{"compound": "freestanding (001)-oriented monoclinic Hf₀.₅Zr₀.₅O₂ (P21/c) thin film with a thickness of 6 cation layers", "system": "Hf and Zr in alternate planes, at +3% biaxial strain, bare", "method": "r2SCAN+rVV10", "remark": "not checked against measurements; the k-mesh can miss a band edge", "ionization energy averaged over both surfaces [eV]": 7.12, "EA (average of both surfaces) [eV]": 3.05, "theoretical energy band gap (counting any surface states) [eV]": 4.1}
{"compound": "freestanding (010)-oriented monoclinic HfO₂ (P21/c) thin film with a thickness of 6 cation layers", "system": "with 2 × (O added as a peroxide) on each face per 26 Å² cell", "method": "HSE06 on r2SCAN+rVV10 geometries", "remark": "not checked against measurements; the k-mesh can miss a band edge", "ionization energy averaged over both surfaces [eV]": 8.68, "EA (average of both surfaces) [eV]": 3.43, "theoretical energy band gap (counting any surface states) [eV]": 5.2}
{"compound": "free-standing ZrO₂ slab (parent phase: tetragonal P42/nmc, orientation: (001), cation layers: 5)", "system": "indexed on a 3.6 × 3.6 × 5.2 Å cell, bare", "method": "HSE06 on r2SCAN+rVV10 geometries", "remark": "this method missed its lab check; the k-mesh can miss a band edge", "ionisation energy I from bulk Ev (mean of top and bottom faces) [eV]": 8.82}